Simulation summary

Within r2SCAN, a (1 0 2)-oriented surface of In2Sn3S7 (No. 11) (top layer S, then S and InSnS2) is found to have an outward relaxation of surface S atoms relative to the slab center of 0.29 Å. Within r2SCAN, a (11-20)-oriented surface of Cs3Y2(NH2)9 (No. 167) (top layer 2 H, then 2 H and 2 Cs) is found to have an outward relaxation of surface H atoms relative to the slab center of 0.01 Å. A (0 0 1)-oriented surface of Sr3Al2N4 (No. 52) (top layer 2 Sr, then Sr) was studied in r2SCAN, where its outward relaxation of surface Sr atoms relative to the slab center equals -0.07 Å. Within r2SCAN, a (10-11)-oriented surface of dihafnium sulfide (No. 194) (top layer HfS, then Hf) is found to have an outward relaxation of surface Hf atoms relative to the slab center of -0.08 Å and an outward relaxation of surface S atoms relative to the slab center of 0.13 Å.